r²SCAN gives Ba2Si (space group Fm-3m) a first-neighbor distance r(Ba–Si) of 3.46 Å. r²SCAN+rVV10 predicts that monoclinic C₃H₆NNaO₄ (space group P2₁/c, monoclinic) has a K/G of 1.86, a longitudinal speed of sound of 4.91 km s⁻¹, a transverse acoustic velocity of 2.75 km s⁻¹, an average sound velocity of 3.06 km s⁻¹, a Debye temperature of 447 K and a minimal lattice thermal conductivity (k_min) of 1.4 W/mK. r²SCAN predicts that BaAu2Al2 (space group I4/mmm) has a reflectance at 450 nm of 47 %, a reflectance at 550 nm of 69 %, a reflectance at 633 nm of 69 % and a reflectance at 650 nm of 69 %. r²SCAN predicts that MgIrSn3 (space group C2/m) has an EFG Vzz (Mg) of 2.72 ×10²¹ V/m², an EFG asymmetry (Mg) of 0.73, a Mg NQCC (absolute value) of 13.1 MHz and a highest pure quadrupole resonance frequency of magnesium of 3.61 MHz. r²SCAN+U predicts that rhombohedral MgMnO₂ (space group R-3m, rhombohedral) has an energy separation to the next valence band of the same spin of 0.00 eV. r²SCAN+rVV10 gives monoclinic As₂H₂Hg₃O₈ (space group C2/c, monoclinic) a rigidity modulus of 20.2 GPa, a Young's modulus E of 53.5 GPa, a Poisson coefficient of 0.33, a calculated density of 7.35 g/cm^3, a bulk modulus −V(∂P/∂V) of 39.7 GPa and an AU of 3.0. r²SCAN gives orthorhombic Co₂InSc₈ (space group Imm2, orthorhombic) a ħω_p of 1.30 eV, a square root of the mean-square Fermi velocity of 1.62 ×10⁵ m/s, an interconnect figure of merit ρλ of 48.9 ×10⁻¹⁶ Ω m², a min. plasma freq. of 1.08 eV, a largest intraband plasma frequency of 1.44 eV and a resistivity–mean free path product along the best axis of 37.4 ×10⁻¹⁶ Ω m². r²SCAN predicts that Ba8Y4Cu12O27 (space group C2/m) has a mean atomic volume of 14 Å^3/atom. r²SCAN predicts that trigonal AgPd₂Se₃ (space group P-3m1, trigonal) has an Ag 4d PDOS at EF (states/eV/Ag atom) of 0.018, a Pd 4d PDOS at EF (states/eV/Pd atom) of 0.033 and a Se 4p PDOS at EF (states/eV/Se atom) of 0.073. r²SCAN predicts that orthorhombic Co₂LaZn₅ (space group Immm, orthorhombic) has a formation energy of -0.1 eV per atom. r²SCAN gives tetragonal Ag₄BiSn₃Sr₂ (space group P-4m2, tetragonal) a density of states at the Fermi level with spin-orbit coupling of 0.39 per eV per atom. r²SCAN+rVV10 gives trigonal Br₂CHoY (space group P3m1, trigonal) a mh (∥ ab) of 1.3 m0 and a hole eff. mass (c direction) of 24 m0. r²SCAN predicts that ScNi4In (space group F-43m) has an imaginary part of the interband dielectric function at 0.5 eV of 132, an imaginary part of the interband dielectric function at 0.75 eV of 53, an imaginary part of the interband dielectric function at 1 eV of 52, an imaginary part of the interband dielectric function at 1.25 eV of 40, an imaginary part of the interband dielectric function at 1.5 eV of 33 and an imaginary part of the interband dielectric function at 2 eV of 14. r²SCAN gives LaCo2Ga (space group R-3m) an EFG Vzz (La) of -11.7 ×10²¹ V/m², an EFG asymmetry (La) of 0.00, a La NQCC (absolute value) of 58.2 MHz, a highest pure quadrupole resonance frequency of lanthanum of 12.5 MHz, an EFG Vzz (Co) of 5.48 ×10²¹ V/m² and an EFG asymmetry (Co) of 0.00. r²SCAN+rVV10 predicts that tetragonal Ba₂Bi₃ (space group P4/mbm, tetragonal) has a real part of the dielectric function at 633 nm of -0.80 and an imaginary part of the dielectric constant at a wavelength of 633 nm of 13. r²SCAN gives tetragonal LaSc (space group P4/mmm, tetragonal) a ħω_p of 4.38 eV, a square root of the mean-square Fermi velocity of 4.57 ×10⁵ m/s, an interconnect figure of merit ρλ of 12.2 ×10⁻¹⁶ Ω m², a min. plasma freq. of 4.06 eV, a largest intraband plasma frequency of 4.52 eV and a resistivity–mean free path product along the best axis of 11.2 ×10⁻¹⁶ Ω m². r²SCAN gives monoclinic As₄Ni₂Rh₂Zr₃ (space group Pm, monoclinic) a mean net atomic charge of Zr from Bader analysis of 1.65 e, a mean net atomic charge of Ni from Bader analysis of -0.22 e, a mean net atomic charge of Rh from Bader analysis of -0.63 e and a mean net atomic charge of As from Bader analysis of -0.81 e. r²SCAN predicts that hexagonal Ga₃RhSc₈ (space group P6₃mc, hexagonal) has an imaginary part of the interband dielectric function at 0.5 eV of 65, an imaginary part of the interband dielectric function at 0.75 eV of 39, an imaginary part of the interband dielectric function at 1 eV of 28, an imaginary part of the interband dielectric function at 1.25 eV of 36, an imaginary part of the interband dielectric function at 1.5 eV of 32 and an imaginary part of the interband dielectric function at 2 eV of 20. r²SCAN predicts that Ti4Pd4Au (space group I4/mmm) has a rigidity modulus of 47.8 GPa, a Young's modulus E of 131 GPa, a Poisson coefficient of 0.37, a calculated density of 9.60 g/cm^3, a bulk modulus −V(∂P/∂V) of 166 GPa and an AU of 0.83. r²SCAN+U shifted to the HSE06 gap gives monoclinic AgF₈Fe₂ (space group C2/m, monoclinic) a direct absorption edge (α = 1 μm⁻¹) of 2.98 eV, a calculated absorption edge offset above Eg of 0.12 eV, a direct absorption edge (α = 10 μm⁻¹) of 3.51 eV, a direct absorption coefficient at 589 nm of 0.00 per μm and an ideal solar cell efficiency for a 0.5 μm thick absorber with direct absorption only of 4.8 %. r²SCAN predicts that tetragonal GaHO₄Sr₃ (space group I4/mcm, tetragonal) has a mean atomic volume of 14 Å^3/atom. r²SCAN predicts that monoclinic AgCsF₆Ir (space group C2, monoclinic) has an Ir atomic magnetic moment μ(Ir) of 0.51 μ_B. HSE06 gives monoclinic Bi₂Co₃S₂ (space group C2/m, monoclinic) a calculated band gap of 0.0 eV. r²SCAN+rVV10 gives K2RuCl6 (space group C2/m) a largest spin magnetic moment in an atom-centered sphere of 1.32 μ_B. r²SCAN gives orthorhombic AlIn₂Ir₂NiTi₃ (space group Amm2, orthorhombic) an imaginary part of the interband dielectric function at 0.5 eV of 7.3, an imaginary part of the interband dielectric function at 0.75 eV of 18, an imaginary part of the interband dielectric function at 1 eV of 44, an imaginary part of the interband dielectric function at 1.25 eV of 43, an imaginary part of the interband dielectric function at 1.5 eV of 40 and an imaginary part of the interband dielectric function at 2 eV of 27. r²SCAN gives monoclinic Ba₂SnZn (space group P2₁/m, monoclinic) a real part of the dielectric function at 633 nm of 2.9 and an imaginary part of the dielectric constant at a wavelength of 633 nm of 13. r²SCAN gives Pd6CuZn5 (space group Cmmm) a formation energy of -0.5 eV per atom. r²SCAN+rVV10 predicts that tetragonal As₄GeHg₂Sn (space group I-4, tetragonal) has a Hg 5d PDOS at EF (states/eV/Hg atom) of 0.001, a Sn 5s PDOS at EF (states/eV/Sn atom) of 0.00, a Sn 5p PDOS at EF (states/eV/Sn atom) of 0.001, a Ge 4s PDOS at EF (states/eV/Ge atom) of 0.00, a Ge 4p PDOS at EF (states/eV/Ge atom) of 0.00 and an As 4s PDOS at EF (states/eV/As atom) of 0.00. r²SCAN shifted to the HSE06 gap gives orthorhombic AsAuNa₂ (space group Cmcm, orthorhombic) a RI (long-wavelength limit) of 3.51, a high-frequency relative permittivity of 12.3, an index of refraction n for 589 nm light of 3.03, a Δn(λ → ∞) of 1.616, a Δn(589 nm) of 2.421 and a direct absorption edge (α = 1 μm⁻¹) of 1.04 eV. r²SCAN predicts that tetragonal Cu₂In₂NiPdTi₂ (space group P-4m2, tetragonal) has an EFG Vzz (Ti) of 0.26 ×10²¹ V/m², an EFG asymmetry (Ti) of 0.87, a Ti NQCC (absolute value) of 1.57 MHz, a highest pure quadrupole resonance frequency of titanium of 0.308 MHz, an EFG Vzz (Ni) of 0.13 ×10²¹ V/m² and an EFG asymmetry (Ni) of 0.00. r²SCAN gives cubic AsBa₂O₆Sc (space group Fm-3m, cubic) an electron band mass of 0.58 m0. r²SCAN predicts that Ca2NiB10 (space group Pbam) (remark: metallic, and in good metals electrons carry most of the heat) has a K/G of 1.33, a longitudinal speed of sound of 10.2 km s⁻¹, a transverse acoustic velocity of 6.28 km s⁻¹, an average sound velocity of 6.93 km s⁻¹, a Debye temperature of 958 K and a minimal lattice thermal conductivity (k_min) of 2.7 W/mK.